{"formula": "(210)-oriented cubic ZrBaO3 surface", "xc": "r²SCAN+rVV10", "surface energy [J/m2]": 1.65}
{"formula": "NdCd6", "sg": "P4/mmm", "case": "(111) surface", "xc": "DFT (r2SCAN)", "surface energy [J/m2]": 0.69}
{"formula": "TlHfTe2 (thallium hafnium telluride)", "sg": "P-3m1", "case": "(10-13) slab", "xc": "DFT (r2SCAN)", "surface energy [J/m2]": 0.32}
{"formula": "Y2FeGaO6 (yttrium iron gallium oxide)", "sg": "P21/c", "case": "(10-1) slab", "xc": "r²SCAN+U", "surface energy [J/m2]": 1.52}
{"formula": "(111)-oriented SnHgCu2Se2S2 surface", "sg": "C2", "xc": "DFT (r2SCAN)", "surface energy [J/m2]": 0.40}
{"formula": "YScSe3", "sg": "Pnma", "case": "(121) surface", "xc": "r²SCAN+rVV10", "surface energy [J/m2]": 0.77}
{"formula": "CdBe2Se3 (cadmium beryllium selenide)", "sg": "Cmc21", "case": "(110) slab", "xc": "r²SCAN+rVV10", "surface energy [J/m2]": 0.55}
{"formula": "BaCaZnP2 (barium calcium zinc phosphide)", "sg": "Cmc21", "case": "(010) slab", "xc": "r²SCAN+rVV10", "surface energy [J/m2]": 0.90}
{"formula": "(11-20)-oriented InAsTe3 surface", "sg": "R3m", "xc": "r²SCAN+rVV10", "surface energy [J/m2]": 0.39}
{"formula": "HfNi4As2 (hafnium nickel arsenide)", "sg": "P42/mnm", "case": "(201) slab, nonmagnetic calculation", "xc": "DFT (r2SCAN)", "surface energy [J/m2]": 1.57}
{"formula": "(230)-oriented Cu2AgPS4 surface", "sg": "Pmn21", "xc": "DFT (r2SCAN)", "remark": "perhaps lowered by a distortion", "surface energy [J/m2]": 0.29}
{"formula": "(211)-oriented CsCl-type ZnRh surface", "xc": "DFT (r2SCAN)", "surface energy [J/m2]": 2.12}
{"formula": "TlMn2Se4 (thallium manganese selenide)", "sg": "P2/m", "case": "(112) slab", "xc": "DFT (r2SCAN)", "surface energy [J/m2]": 0.23}
{"formula": "(100)-oriented intermetallic NaAu4Ga2 surface", "sg": "P21/c", "xc": "DFT (r2SCAN)", "surface energy [J/m2]": 0.70}
{"formula": "(110)-oriented antiperovskite InTm3N surface", "xc": "DFT (r2SCAN)", "surface energy [J/m2]": 1.56}
{"formula": "Th2PtAs2 (thorium platinum arsenide)", "sg": "P63/mmc", "case": "(10-10) slab", "xc": "r²SCAN+rVV10", "surface energy [J/m2]": 1.60}
{"formula": "HfZr3N2", "sg": "Amm2", "case": "(120) surface", "xc": "DFT (r2SCAN)", "surface energy [J/m2]": 2.07}
{"formula": "(110)-oriented half-Heusler NiTiSb surface", "xc": "DFT (r2SCAN)", "surface energy [J/m2]": 1.13}
{"formula": "cobaltite (CoAsS)", "case": "(100) slab, nonmagnetic calculation", "xc": "r²SCAN+rVV10", "surface energy [J/m2]": 1.46}
{"formula": "MgAgAs (magnesium silver arsenide)", "sg": "Pnma", "case": "(410) slab", "xc": "DFT (r2SCAN)", "surface energy [J/m2]": 0.58}
{"formula": "Cd3Mn2Te5 (cadmium manganese telluride)", "sg": "I-4m2", "case": "(100) slab", "xc": "DFT (r2SCAN)", "surface energy [J/m2]": 0.33}
{"formula": "(113)-oriented intermetallic Pr3Sn5 surface", "sg": "Cmcm", "xc": "DFT (r2SCAN)", "surface energy [J/m2]": 0.70}
{"formula": "(101)-oriented AlCuGeS4 surface", "sg": "I-4", "xc": "DFT (r2SCAN)", "remark": "may be polar", "surface energy [J/m2]": 0.69}
{"formula": "CaZn2As2 (calcium zinc arsenide)", "sg": "P-3m1", "case": "(10-12) slab", "xc": "r²SCAN+rVV10", "surface energy [J/m2]": 0.83}
{"formula": "(103)-oriented PbBe2SiAs4 surface", "sg": "I-4", "xc": "DFT (r2SCAN)", "surface energy [J/m2]": 0.78}
{"formula": "(100)-oriented ordered W0.25Mo0.75 surface", "sg": "Ibam", "xc": "DFT (r2SCAN)", "remark": "perhaps lowered by a distortion", "surface energy [J/m2]": 2.57}
{"formula": "Cu13Si2 (copper silicide)", "sg": "P-1", "case": "(113) slab", "xc": "r²SCAN+rVV10", "surface energy [J/m2]": 1.65}
{"formula": "CaMgTl", "sg": "P-62m", "case": "(0001) surface", "xc": "DFT (r2SCAN)", "surface energy [J/m2]": 0.74}
{"formula": "Sc4SbTe3", "sg": "I4/mmm", "case": "(001) surface", "xc": "r²SCAN+rVV10", "surface energy [J/m2]": 0.56}
{"formula": "RuSi2 (ruthenium silicide)", "sg": "Cmce", "case": "(110) slab", "xc": "DFT-PBEsol", "surface energy [J/m2]": 1.69}
{"formula": "(0001)-oriented intermetallic HfCo3Al2 surface", "sg": "P-3m1", "xc": "DFT (r2SCAN)", "surface energy [J/m2]": 2.60}
{"formula": "(041)-oriented intermetallic Mg2Pd5Al surface", "sg": "Pbam", "xc": "DFT (r2SCAN)", "surface energy [J/m2]": 1.52}